When the neutral Vac_Si defect (next to 2 Ge, 2 Si and 8 Ti) in orthorhombic ordered TiSi₀.₇₅Ge₀.₂₅ (No. 69) (32-atom simulation cell) is calculated with DFT-r2SCAN, the mean outward shift of the defect site's first shell of neighbours is -0.015 Å and the largest shift of a host atom is 0.067 Å. When the neutral C_Si defect in wurtzite silicon carbide (36-atom simulation cell) is calculated with DFT-r2SCAN, the mean outward shift of the defect site's first shell of neighbours is -0.193 Å and the largest shift of a host atom is 0.193 Å.